Computed values

AgSbS3 (R-3); r2SCAN+rVV10; principal EFG component V_zz at the S site: -11.2 ×10²¹ V/m²; electric field gradient asymmetry η at the sulfur nucleus: 0.73; absolute value of eQV_zz/h at the sulfur nucleus: 18.8 MHz; highest S NQR frequency: 10.2 MHz
InSn2I5 (I4/mcm, #140); r2SCAN+rVV10; mean atoms-in-molecules (AIM) charge on In: 0.69 e; mean atoms-in-molecules (AIM) charge on Sn: 0.98 e; mean atoms-in-molecules (AIM) charge on I: -0.53 e
NaAgF4 (I4/mcm); r2SCAN shifted to the HSE06 gap; refractive index n (λ → ∞): 1.70; high-frequency dielectric constant: 2.89; refractive index n (λ = 589 nm): 1.75; birefringence Δn at long wavelengths: 0.159; refractive-index anisotropy at 589 nm: 0.181; V_d: 19
KLi2CeCl6 (R3); r2SCAN+U; NN Li–Cl separation: 2.49 Å; NN Ce–Cl separation: 2.78 Å; NN K–Cl separation: 3.03 Å
La2PdGe3 (Imm2, #44); r²SCAN; (ρλ)_max (worst transport axis): 29.1 ×10⁻¹⁶ Ω m²
Sr3TeO6 (P2_1/c, #14); r2SCAN shifted to the HSE06 gap; absorption threshold for vertical transitions at α = 1 μm⁻¹: 5.78 eV; theoretical absorption edge offset above E_g: 0.63 eV; absorption threshold for vertical transitions at α = 10 μm⁻¹: 6.13 eV; absorption coefficient at 589 nm from direct transitions: 0.00 per μm; photovoltaic efficiency limit of a 0.5 μm film from direct optical transitions: 0.0 %
Rb2SrPaSe4 (P2/m, #10); r2SCAN+rVV10; average electron effective mass: 7.10 m_0
Mg2HfRh3 (P4/mmm, #123); r²SCAN; avg. Bader vol. (Mg): 5.3 Å^3; avg. Bader vol. (Hf): 12.4 Å^3; avg. Bader vol. (Rh): 23.6 Å^3